At the GGA-PBEsol level, a lone Al atom adsorbed on Cl-covered Si(100)-2×1 (two Cl per dimer, one on each Si atom) (remark: the same calculation in r2SCAN+rVV10 missed its lab check on metal adatoms; a lower site between the capping atoms may have been missed) shows an adsorption energy from the free atom (negative if bound) of -2.362 eV.
According to GGA-PBEsol, a single copper adatom on copper (111) with titanium on a quarter of the top-layer lattice sites (remark: the same calculation in r2SCAN+rVV10 missed its lab check on metal adatoms; the added element's arrangement is assumed) has an adsorption energy from the free atom (negative if bound) of -3.297 eV.
At the GGA-PBEsol level, an isolated Mo adatom on 2 ML of pseudomorphic Ag on W(110) (remark: the same calculation in r2SCAN+rVV10 missed its lab check on metal adatoms; the added element's arrangement is assumed) shows an adsorption energy from the free atom (negative if bound) of -2.400 eV.
At the GGA-PBEsol level, a single molybdenum adatom on molybdenum (110) with nickel on a quarter of the top-layer lattice sites (remark: the same calculation in r2SCAN+rVV10 missed its lab check on metal adatoms; the added element's arrangement is assumed) shows an adsorption energy from the free atom (negative if bound) of -6.093 eV.
At the GGA-PBEsol level, S on graphene (one adsorbed atom) (remark: not checked against measurements) shows an adsorption energy from the free atom (negative if bound) of -1.023 eV.
According to GGA-PBEsol, a single Ag adatom on Ta(110) (remark: the same calculation in r2SCAN+rVV10 missed its lab check on metal adatoms) has an adsorption energy from the free atom (negative if bound) of -3.372 eV.
According to r2SCAN+rVV10, a single Co adatom on Ir(100) (remark: this method missed its lab check on metal adatoms) has an adsorption energy from the free atom (negative if bound) of -5.058 eV.
According to GGA-PBEsol, a single adatom of Cu on Ru(0001) with one quarter of its top-layer sites taken by Au (remark: the same calculation in r2SCAN+rVV10 missed its lab check on metal adatoms; the added element's arrangement is assumed) has an adsorption energy from the free atom (negative if bound) of -3.521 eV.
At the GGA-PBEsol level, a single Ta adatom on uncoated AlN(101̄0) (remark: the same calculation in r2SCAN+rVV10 missed its lab check on metal adatoms) shows an adsorption energy from the free atom (negative if bound) of -5.323 eV.
At the RPBE level, a single Au adatom on Ag(111) (remark: the same calculation in r2SCAN+rVV10 missed its lab check on metal adatoms) shows an adsorption energy from the free atom (negative if bound) of -2.129 eV.
At the r2SCAN+rVV10 level, a single cobalt adatom on cobalt (0001) with bismuth on a quarter of the top-layer lattice sites (remark: this method missed its lab check on metal adatoms; the adatom is metastable, as it's lower once it enters or rearranges the surface; the added element's arrangement is assumed) shows an adsorption energy from the free atom (negative if bound) of -3.395 eV.
At the rev-vdW-DF2 level, a single Ru adatom on monolayer h-BN (remark: the same calculation in r2SCAN+rVV10 missed its lab check on metal adatoms) shows an adsorption energy from the free atom (negative if bound) of -1.187 eV.
According to r2SCAN+rVV10, a single adsorbed iridium atom on (111)-oriented rhodium strained 3% in biaxial tension (remark: this method missed its lab check on metal adatoms; functionals disagree on its spin; the slab's magnetism may be an artefact) has an adsorption energy from the free atom (negative if bound) of -5.402 eV.
According to r2SCAN+rVV10, an individual Co atom on the (100) surface of Pd (remark: this method missed its lab check on metal adatoms; the slab's magnetism may be an artefact) has an adsorption energy from the free atom (negative if bound) of -4.365 eV.
According to r2SCAN+rVV10, an individual Ru atom on the (0001) surface of Re (remark: this method missed its lab check on metal adatoms) has an adsorption energy from the free atom (negative if bound) of -5.625 eV.
At the rev-vdW-DF2 level, a single Mn adatom on bare θ-TaN(0001), ending in Ta (remark: the same calculation in r2SCAN+rVV10 missed its lab check on metal adatoms) shows an adsorption energy from the free atom (negative if bound) of -3.366 eV.
According to RPBE, a single B adatom on bare TiN(100) (remark: not checked against measurements) has an adsorption energy from the free atom (negative if bound) of -4.172 eV.
At the r2SCAN+rVV10 level, an individual Zn atom on the (111) surface of Ni (remark: this method missed its lab check on metal adatoms) shows an adsorption energy from the free atom (negative if bound) of -1.862 eV.